compound, space group, system, method, remark, result
HfZrCN, "P3m1, no. 156", "neutral nitrogen vacancy defect, calculated in a cell of 36 atoms", DFT (PBEsol), -, DOS near EF (about ±0.4 eV) 0.292 states/eV per atom
TaSn₃Se₈, -, 2D sheet, DFT (PBEsol), -, WF 5.55 eV
W₃MoS₄Te₄, "P3m1, no. 156", "neutral tungsten vacancy defect (site 2 of 3), 36-atom supercell, referenced to the pure elements", PBE+D3(BJ), -, formation energy E_f 3.53 eV
LuCu₅, "I4̄m2, no. 119", "neutral copper vacancy defect (16-fold site), 24-atom supercell at -2% (001) epitaxial strain", DFT (PBEsol), -, DOS near EF (about ±0.4 eV) 0.458 states/eV per atom
wolframite-type indium niobate, -, "neutral indium vacancy defect, calculated in a cell of 24 atoms", DFT (r2SCAN), doubtful, highest spin moment of any atom 1.046 Bohr magnetons
ordered Na₁.₅Li₀.₅O, "Pn3̄m, no. 224", -, DFT (PBEsol), doubtful, direction-averaged hole mass mh (harmonic mean) 1.410 m0
LaNi₂Si(112̄0) slab, "R3̄m, no. 166", thickness t = 8.0 Å, rVV10, -, WF 3.94 eV
GeTiO3, R-3, -, DFT-LDA, doubtful: it includes the strain energy of another functional's geometry, formation energy -2.55 eV/atom
CdZn5O6, P3m1, "Cu substituting for Zn (site 1 of 5), 1 in 15", PBE+U, -, cell spin magnetic moment 1 Bohr magnetons; highest spin moment of any atom 0.746 Bohr magnetons
CdInAlO₄(112̄0) slab, "R3m, no. 160", thickness t = 8.3 Å, DFT (PBEsol), -, ⟨dNN⟩ 1.967 Å; geometric slab thickness excluding atomic radii 7.288 Å; minimum distance between any two atoms 1.780 Å
Hf2Ta3C5, R-3m, "O substituting for C (site 2 of 3), 20% O", TPSS, -, DOS near EF (about ±0.4 eV) 0.359 states/eV per atom
ordered Ge₀.₅Si₀.₅O₂(100) slab, "P4̄2₁m, no. 113", thickness t = 6.5 Å, HSE06@PBE, -, VBM depth below vacuum 9.86 eV